## Pt3SeS5 (space group P3m1)
DFT-LDA results
computed VBM–CBM gap: 0.29 eV

## WVRh6 (space group P-6m2)
r²SCAN results
basal-plane ρe-ph at 300 K: 16.59 micro-ohm cm
c-axis electron-phonon resistivity at 300 K: 14.66 micro-ohm cm
electron-phonon coupling parameter: 0.348
electron MFP at 300 K: 8.163 nm

## Sc4Sb2AsTe (space group Cmmm)
optB88-vdW results
remark: doubtful: it includes the strain energy of another functional's geometry
formation enthalpy: -1.19 eV per atom

## PdCuV6 (space group #200)
SevenNet-0 (machine-learned potential) results
V/N: 13.6 A^3/atom

## InTlCa2Br5Cl (space group #1)
MACE-MPA-0 (machine-learned potential) results
formation enthalpy: -1.73 eV per atom

## Sn3Ge3SiC (space group #6)
PET-OMAD-S (machine-learned potential) results
formation enthalpy: 0.39 eV per atom

## Ti4CoPd (space group Cmmm)
HSE results
density of states within about 0.2 eV of the Fermi energy: 0.478 states/eV per atom
G_VRH: 69.63 GPa
E_Hill: 182.7 GPa
Poisson's ratio (Hill): 0.312
longitudinal wave velocity of the polycrystalline aggregate: 6.215 km s⁻¹
transverse wave speed cT in a polycrystalline solid: 3.249 km s⁻¹

## PdRb2H6 (space group #225)
r2SCAN+SOC results
computed VBM–CBM gap: 3.81 eV

## InGaAsP (space group P-4m2), +1.5% uniaxial strain along [001]
HSE results
computed lowest direct band-gap energy E_dir: 1.099 eV
E_strained − E_unstrained: 1.304 meV atom⁻¹
σ (uniaxial, tension positive): 1.166 GPa

## Al2Si2AsP (space group #8)
r²SCAN results
V/N: 21.3 A^3/atom

## SnPtS2Se2 (space group #6), at 6 GPa
HSE06+D3(BJ) results
V/N: 18.7 A^3/atom

## InAlPAs (space group P3m1)
PET-MAD-S 1.6 (machine-learned potential) results
V/N: 24.3 A^3/atom

## YNbO4 (space group P2/c)
optB86b-vdW results
electron effective mass m*: 1.94 m₀

## NbSe2Br2 (space group #2)
HSE06+D3(BJ) results
remark: without LO-TO splitting
top zone-centre optical mode: 361 cm^-1

## Al4GeAs2Se (space group #121)
GGA-PBEsol results
electron effective mass m*: 0.32 m₀

## AlNaSbH (space group #160)
AK13 results
average ε∞: 5.522
isotropically averaged refractive index n(λ → ∞): 2.350
birefringence (ne − no): -0.686

## beta-Ga2O3 (space group C2/m)
DFT-LDA results
computed VBM–CBM gap: 2.18 eV
measured: band gap = 4.8 eV (β, 298 K)

## BeNaSb (space group #187)
PET-OMAD-S (machine-learned potential) results
formation enthalpy: -0.16 eV per atom

## Ga5ScN6 (space group #115)
GGA-PBEsol results
remark: without LO-TO splitting
top zone-centre optical mode: 722 cm^-1

## VZr2 (space group P6/mmm)
r²SCAN results
density of states within about 0.2 eV of the Fermi energy: 0.773 states/eV per atom
⟨vF⟩: 3.143 10⁵ m/s
spin polarization around the Fermi energy: 40.60 %
largest on-site spin moment: 2.056 μB

## Zn4Cs2Rb2AsP3 (space group #8)
HSE results
computed VBM–CBM gap: 1.25 eV

## InZr3N (space group #221)
GGA-PBEsol results
V/N: 17.8 A^3/atom

## Si2MoVN4 (space group #156)
MACE-MPA-0 (machine-learned potential) results
V/N: 10.4 A^3/atom

## ZrSiO4 (space group #216)
HSE results
formation enthalpy: -3.19 eV per atom
measured: ZrSiO4 (zircon, I41/amd): formation enthalpy = -2033.4 kJ/mol (298 K)